Calculated properties

Experiment gives unstrained SSn (orthorhombic, Pnma) a smallest direct gap of 1.3 eV. According to DFT (LDA), α-SSn [Pnma] (-2% biaxial strain parallel to (100)) (remark: doubtful: the gap is so narrow that the bands may be crossed or inverted) has a calculated smallest valence-to-conduction band gap at the same k-point of 0.681 eV.

At the HISS+SOC level, CsK2NbO4 [I-4] shows a calculated smallest valence-to-conduction band gap at the same k-point of 5.721 eV.

According to DFT-HSE06, MgCd2SSe2 [Immm] has a calculated smallest valence-to-conduction band gap at the same k-point of 1.307 eV and a hole effective mass (harmonic mean over directions) of 0.455 m₀.

At the DD-r²SCANH level, CaO2Sn [Pmmn] shows a calculated smallest valence-to-conduction band gap at the same k-point of 1.468 eV.